Calculated properties

Calculations on marcasite-type ruthenium diantimonide (010) in Pnnm (6.7 Å thick layer) with PET-MAD-S 1.6 (machine-learned potential) yield a surface energy of 1.2 J/m².

Calculations on a 2D sheet of Sb2SeTe2 in R3m (1 ML) with r²SCAN+D3(BJ) (remark: doubtful: it includes the strain energy of another functional's geometry) yield a ΔHf of -0.1 eV/atom.

Calculations on Sb incorporated on the Te sublattice (SbTe) (next to 3 Cd and 1 Mg) in ordered Cd0.5Mg0.5Te in P3m1 (+1.6% (0001) epitaxial strain, dopant fraction 1/18) with PBEsol yield a cell length a of 4.649 Å, a c lattice constant of 7.364 Å, an avg. dopant–NN distance (4 neighbors) of 2.776 Å and a lattice volume change on a per-atom basis of 0.034 %.

With optB86b-vdW, we obtain for the (100) surface of PtNiGe2 in Pmn21 (5.4 Å film) an E_vac − EF of 4.7 eV.

Experimentally, NbC (Fm-3m) has a mean surface energy of 2.35 J/m². Calculations on the (110) surface of NbC in F-43m (6.8 Å film) with PBE yield a surface energy of 1.9 J/m².

Calculations on BaLa2ZrO6 (001) in P21/c (6.0 Å thick layer) with PBEsol yield a mean nearest-neighbour (NN) spacing of 2.126 Å, a film thickness measured between the outermost atomic centers of 4.795 Å and a minimum interatomic distance of 1.910 Å.

Calculations on Sc3CuRu2 in P-3m1 with PBE yield a bulk modulus of 125 GPa.

With PET-OMAD-S (machine-learned potential), we obtain for Ge5Si2C in P3m1 a ΔHf of 0.3 eV/atom.

When Cu2O (cuprite, Pn-3m) is measured, the electron affinity is 3.1 eV (300 K, approximate value). Calculations on a (111) slab of cuprite (dicopper oxide) (7.4 Å thick layer) with vdW-DF2 yield an electron affinity of 4.7 eV.

Calculations on ordered Cd0.5Zn0.5Te (100) in Pmn21 (9.0 Å thick layer) with r2SCAN yield a mean nearest-neighbour (NN) spacing of 2.652 Å, a film thickness measured between the outermost atomic centers of 7.376 Å and a minimum interatomic distance of 2.573 Å.

Calculations on the neutral Ga vacancy (VGa) in gallium(III) phosphide (in the gallium-rich limit, using a cell of 32 atoms) with PBE+D3(BJ) (remark: doubtful: it includes the strain energy of another functional's geometry) yield a formation energy of 4.5 eV.

Calculations on the neutral Ge vacancy (VGe) (next to 4 Ge) in ordered Ge0.4Si0.6 in C2/m (in the silicon-rich limit, using a cell of 30 atoms) with PBEsol (remark: doubtful) yield a formation energy of 2.1 eV.

Calculations on ScIrSi3 (100) in I4mm (6.1 Å thick layer) with MACE-MPA-0 (machine-learned potential) yield a surface energy of 1.2 J/m².

Calculations on MgI2O6 in P3 with PBE+D3(BJ) yield a cell length a of 5.611 Å, a mass per unit volume of 4.894 g/cm^3 and a mean layer spacing of 4.656 Å.

With revPBE+D3(BJ), we obtain for Cs2Li2BrCl3 in P-4m2 (remark: doubtful) a hole eff. mass (directional harmonic avg.) of 1.047 m0.

With PBEsol+D3(BJ), we obtain for the (110) surface of GeSiO4 in I41md (4.3 Å film) (remark: doubtful: it includes the strain energy of another functional's geometry) a surface energy of 1.5 J/m².

Calculations on elemental silicon (111) (hydrogen-terminated film, 12.6 Å thick) with PBE yield an ionization potential of 4.8 eV.

Calculations on TaSiAs (100) in P4/nmm (7.0 Å thick layer) with PBE yield a surface energy of 1.9 J/m².

Calculations on K4BePAs (11-20) in R3m (14.2 Å thick layer) with LDA yield an electron affinity of 2.1 eV.

Calculations on a 2D sheet of ordered SnSe0.5S1.5 in P-3m1 (3L) with PBE+D3(BJ) yield an ionization potential of 6.4 eV.

With r2SCAN, we obtain for a neutral Cd interstitial (Cd_i) in ordered Zn0.25Cd0.75S in P-43m (32-site supercell) a largest displacement of a host atom of 0.207 Å.

With rVV10, we obtain for indium(III) antimonide in Cmcm a near-Fermi-level density of states (DOS, window half-width ≈ 0.4 eV) of 0.413 states/eV per atom.

With PBE, we obtain for Fe incorporated on the Mn sublattice (FeMn) in Mn2Co4TlGa in R-3m (1 in every 8 substituted) a net magnetic moment of the simulation cell (spin only) of 35.81 μB and a maximum site-projected spin moment of 2.832 μB.

With PBE+D3(BJ), we obtain for Bi2Sb4Se6Te3 in C2/m a ΔHf of -0.2 eV/atom.

With PBE, we obtain for N incorporated on the P sublattice (NP) in In3Ga3P2As4 in P2 (1 in every 4 substituted) a substitution energy of 1.5 eV.

Calculations on a 2D sheet of ordered InTe0.5Se0.5 in R3m (1 ML) with PBE0@PBE (remark: doubtful) yield an ionization potential of 6.4 eV.

With PBEsol, we obtain for As incorporated on the C sublattice (AsC) in zincblende titanium monocarbide in F-43m (1 in every 16 substituted) (remark: doubtful) a net magnetic moment of the simulation cell (spin only) of 0.468 μB and a maximum site-projected spin moment of 0.021 μB.

With r²SCAN+rVV10, we obtain for a neutral Sb-on-Al antisite (SbAl) in aluminium antimonide in I-4m2 (biaxially strained by +1.6% in the (001) plane, supercell of 54 atoms, aluminum-rich) (remark: doubtful: it includes the strain energy of another functional's geometry) a formation energy of 2.4 eV.

With r²SCAN+D3(BJ), we obtain for a 2D sheet of ZnSn3O4 in I4mm (3L) a mean nearest-neighbour (NN) spacing of 2.073 Å, a distance between the outermost atomic planes of 11.60 Å and a mean layer spacing of 4.640 Å.

With PBEsol, we obtain for indium(II) selenide in Pnnm a cell volume per atom of 26 Å^3/atom.

Calculations on O incorporated on the N sublattice (ON) in Ti2CN in R-3m (doped with 14.3% oxygen) with PBE yield a cell length a of 3.032 Å, a c lattice constant of 14.93 Å, an avg. dopant–NN distance (6 neighbors) of 2.212 Å and a lattice volume change on a per-atom basis of 0.309 %.

Calculations on Pt3Ge in C2/m with PBEsol yield a cell length a of 7.820 Å, a cell parameter along the b axis of 7.812 Å, a c lattice constant of 5.469 Å, a mass per unit volume of 18.19 g/cm^3, a mean nearest-neighbour (NN) spacing of 2.491 Å and a lattice angle β of the conventional cell of 134.0 deg.